First-principles data

Q: What does r2SCAN+rVV10 give for NaLiCeSe3 (P21/m)?
A: The average Bader charge of Na is 0.85 e, the average Bader charge of Li is 0.90 e, the average Bader charge of Ce is 1.84 e and the average Bader charge of Se is -1.20 e.

Task: estimate the r2SCAN+rVV10 result for monoclinic C8H8Br2F2 (P2_1/c).
Answer: energy spacing of the two uppermost valence bands 0.00 eV

Task: estimate the r²SCAN result for rhombohedral Ag2CoRb3H9 (R-3m).
Answer: Im ε_inter at ħω = 0.5 eV 10, Im ε_inter at ħω = 0.75 eV 8.0, Im ε_inter at ħω = 1 eV 3.1, Im ε_inter at ħω = 1.25 eV 2.2, Im ε_inter at ħω = 1.5 eV 0.86 and Im ε_inter at ħω = 2 eV 1.9

Q: What does r²SCAN give for hexagonal GaNiV (P6_3/mmc)?
A: The volume scaling exponent of the magnetic moment is 1.95 and the B is 154 GPa.

Task: estimate the HSE06 result for triclinic C15H12ClNO5 (P-1).
Answer: calculated energy band gap 3.35 eV

Q: What does r2SCAN+rVV10 give for monoclinic CrAuTe4 (P2/m)?
A: The ⟨V_Bader⟩(Au) is 23.9 Å3, the ⟨V_Bader⟩(Cr) is 12.5 Å3 and the ⟨V_Bader⟩(Te) is 32.4 Å3.

Task: estimate the r2SCAN+rVV10 result for monoclinic PuNp2Rb3S6 (C2/m).
Answer: electron effective mass along the b axis 2.1 m₀, electron effective mass along a 4.3 m₀ and effective mass of electrons along the ab-plane normal 46 m₀

Q: What does r²SCAN give for tetragonal ZnAg4Mg5 (P4/mmm)?
A: The average Bader charge of Mg is 1.55 e, the average Bader charge of Ag is -1.57 e and the average Bader charge of Zn is -1.48 e.